Simulation summary

Within r²SCAN+rVV10, CsRb5H6 in C2/m is found to have a Cs-site Vzz of 0.54 ×10²¹ V/m², a cesium electric field gradient (EFG) asymmetry parameter of 0.65, an absolute value of eQV_zz/h at the cesium nucleus of 0.045 MHz and a position of the highest-frequency peak in the cesium NQR spectrum of 0.009 MHz.
NiIrTe6 in R-3 was studied in r²SCAN, where its Ni-site Vzz equals -1.34 ×10²¹ V/m², its nickel electric field gradient (EFG) asymmetry parameter equals 0.00, its absolute value of eQV_zz/h at the nickel nucleus equals 5.25 MHz, its position of the highest-frequency peak in the nickel NQR spectrum equals 2.62 MHz, its Te-site Vzz equals -17.2 ×10²¹ V/m² and its tellurium electric field gradient (EFG) asymmetry parameter equals 0.59.
Within r²SCAN, K2LuIrO6 in Fm-3m is found to have a K-site Vzz of -0.03 ×10²¹ V/m², a Lu-site Vzz of -0.05 ×10²¹ V/m², a lutetium electric field gradient (EFG) asymmetry parameter of 0.00, an absolute value of eQV_zz/h at the lutetium nucleus of 4.35 MHz, a position of the highest-frequency peak in the lutetium NQR spectrum of 0.932 MHz and an O-site Vzz of 6.60 ×10²¹ V/m².
Within r²SCAN+U, Ca2NiTe4O10Cl2 in P-1 is found to have a Ca-site Vzz of 2.85 ×10²¹ V/m², a calcium electric field gradient (EFG) asymmetry parameter of 0.74, an absolute value of eQV_zz/h at the calcium nucleus of 2.81 MHz, a position of the highest-frequency peak in the calcium NQR spectrum of 0.567 MHz, a Ni-site Vzz of 6.58 ×10²¹ V/m² and a nickel electric field gradient (EFG) asymmetry parameter of 0.73.